Calculated properties

LDA gives TiTe2S (P21/m) a volume of 22.4 Å³/atom.
WC predicts that orthorhombic CsRb₃H₄Po₄ (Imm2) (remark: doubtful: it includes the strain energy of another functional's geometry) has an energy of mixing from RbHPo and CsHPo in the Amm2 structure of 2.011 meV/atom.
r²SCAN predicts that monoclinic silica (P2₁) has a lowest optical phonon at the zone centre (negative if imaginary) of 51.96 cm⁻¹, a mean electronic relative permittivity of 2.153 and a long-wavelength refractive index (mean over directions) of 1.467. Measurements on SiO2 (amorphous, fused silica glass) find a refractive index of 1.458 (at 589 nm). Measurements on SiO2 (α-quartz, P3121) find an electronic permittivity of 2.4.
PET-OMat-S (machine-learned potential) predicts that tetragonal GaB₂N₂P (I4̄m2) (+2.4% biaxial strain parallel to (001), zero out-of-plane strain) has an energy relative to the unstrained cell of 14.72 meV/atom and a mean in-plane stress, positive in tension of 9.579 GPa.
LDA predicts that Pd6CuAu2Zn3 (Cmmm) (remark: doubtful: it includes the strain energy of another functional's geometry) has an energy of mixing from Pd2AuZn and Pd2CuZn in the P4/mmm structure of 15.38 meV/atom.
BLYP gives triclinic InBiSbTe (P1̄) a density of states within about 0.4 eV of the Fermi level of 0.353 states/eV per atom.
HSE06 predicts that CuAlSn2O6 (R3) (remark: without LO-TO splitting) has a top optical phonon of 699 cm-1.
evGW0@r2SCAN gives BeC2 (P42/mnm) a computed band gap of 3.22 eV.
r²SCAN predicts that orthorhombic RbSc₂Cl₇ (Cmmm) (under biaxial strain of +3% in the (001) plane) has a volume of 27.8 Å³/atom.
PBEsol gives IrRh2Zn (I4/mmm) an elastic Debye temperature of 402.9 K.
MACE-MPA-0 (machine-learned potential) gives monoclinic Si₃GeC₆ (Cm) (remark: doubtful: it relaxed to a cell whose proportions differ from the given one's by over 8%) a transverse speed of sound in a polycrystal of 4.351 km/s and an elastic Debye temperature of 673.6 K.
SevenNet-0 (machine-learned potential) predicts that cubic ScTiW₄ (F4̄3m) (remark: without LO-TO splitting) has a top optical phonon of 196 cm-1.
PET-OMat-S (machine-learned potential) predicts that NbP2 (C2/m) (+3.6% uniaxial strain along [010], other dimensions held) has a lowest optical phonon at the zone centre (negative if imaginary) of 147.1 cm⁻¹.
EAM (force field) gives Ag2Au (I4/mmm) a volume of 16.9 Å³/atom.
LDA gives tetragonal LaCu₂GeSi (I4mm) a volume of 16.8 Å³/atom.
SevenNet-l3i5 (machine-learned potential) gives Cd3Sc3As3Se2S (Cm) an energy of formation of -0.78 eV/atom.